formula  system  method  remark  log₁₀ of the uptake selectivity ratio, Ru(0001) over hydroxylated Si₃N₄, at 150 °C
clean Ru(0001) vs. β-Si₃N₄(0001) (6.0 OH/nm², 6.0 NH/nm²)  initial uptake of tricarbonyl(trimethylenemethane)ruthenium after the inhibitor acetic acid (100 Pa; a layer with a one-molecule gap in each cell wherever it stays), precursor gas at 10 Pa  transition-state theory on rev-vdW-DF2//r²SCAN+rVV10 (no better than guessing on published processes)  this method missed its lab check on sticking probabilities; first steps on ideal surfaces, not a film's selectivity; the slab has a lower form; this approach missed its lab check on selectivity; uptake on Ru(0001) is rough; uptake on hydroxylated Si3N4 may be too low  -11.4